Formula & Space group & Functional & Result & experiment \\
\hline
La2Cu2Ga3 & Cmcm & r²SCAN & optical reflectivity R at 450 nm 52 %; optical reflectivity R at 550 nm 51 %; optical reflectivity R at 633 nm 53 %; optical reflectivity R at 650 nm 53 % & - \\
NASICON-type KZr2(PO4)3 & - & r²SCAN & shear modulus G 49.0 GPa; Young's modulus 130 GPa; transverse contraction ratio 0.32; volumetric mass density 3.15 g/cm³; inverse volume compressibility 123 GPa; universal elastic anisotropy (A_U) 0.62 & density 3.23 g/cm³ (single crystal, directly measured density) \\